DFT results

DFT-r2SCAN gives Ti₂FeSi₂ in Immm, No. 71 a length of lattice vector a of 3.632 Å, a cell length b of 4.953 Å, a c lattice constant of 7.616 Å, a mass per unit volume of 5.037 g/cm^3 and a mean NN distance of 2.381 Å.

DFT-r2SCAN predicts that TiSn₄S₄Se₆ in P3m1, No. 156 (remark: doubtful: it includes the strain energy of another functional's geometry) has a heat of formation of -0.61 eV per atom.

r²SCAN+rVV10 gives Ti3TaSe8 in P-3m1 (on the lattice of Hf3TaSe8) a mean NN distance of 2.600 Å and a ⟨d_NN⟩ (Ti site, 6-fold coordination) of 2.589 Å.

DFT-PBEsol gives SnHfS₄ in P4̄m2, No. 115 a heat of formation of -0.99 eV per atom.

DFT-r2SCAN predicts that Al₄NiCoAg₂ in P4mm, No. 99 has a D(E) averaged from about 0.2 eV below to about 0.2 eV above E_F of 0.262 states/eV per atom, a spin polarization ratio near the Fermi energy of 8.78 %, a G_Hill of 58.17 GPa, a Hill-averaged Young's modulus of 152.2 GPa, an elastic constant C11 of 212.7 GPa and an elastic constant C12 of 89.62 GPa.

WC gives Sr₂SiO₄ in I4/mmm, No. 139 (remark: without LO-TO splitting) a top zone-centre optical mode of 611 cm⁻¹.

MS-B86bl gives CrIrAl₂O₈ in Cmmm, No. 65 (lattice parameters set to Sc₂IrCrO₈ values) a total magnetic moment per atom of 0.11 Bohr magnetons per atom.

TASK predicts that Y₄Ge₃ in I4̄3d, No. 220 (1.5 GPa) has a D(E) averaged from about 0.4 eV below to about 0.4 eV above E_F of 0.351 states/eV per atom.